First-principles data

Calculations on Sc impurity at the Sigma 3 (111) symmetric tilt boundary about [1-10] in bcc Mo (most stable site, one solute atom per 0.69 nm²) with r²SCAN yield a distance between the scandium solute and its closest molybdenum neighbor of 2.84 Å, a Bader charge of solute Sc of 1.46 e and a Voronoi polyhedral volume of the Sc solute atom of 19.1 Å3.
Calculations on one H2O molecule in a-SiO2 (at one cell's bottleneck, centred 2.48 Å from the nearest atom of the undisturbed glass, closest contact H to O 1.86 Å) with r2SCAN on r2SCAN+rVV10 geometries (remark: the same calculation in r2SCAN+rVV10 missed its lab check on average over such films; a learned potential made the glass; the gas only turns or shifts at the saddle; the barrier is only a lower bound for its path; one of the path's saddles is unconfirmed, so the barrier may be too low; the top is approximate, as no saddle converged) yield an activation energy for permeation, from the gas phase to the top of the easiest path through the glass of -0.05 eV and an ETS − E_min for diffusion (TS: highest point of the easiest path through the glass, min: lowest-energy site) of 0.28 eV.